Computed values

According to band alignment in G0W0 (on r2SCAN's bands), the (100) surface plane of tetragonal GeLi2MgTe4 (I-4, tetragonal) (against: CdTe) has a barrier for electrons from CdTe by G0W0 of 0.50 eV, a barrier for holes from CdTe by G0W0 of 0.09 eV and a limiting barrier from CdTe by G0W0 of 0.09 eV.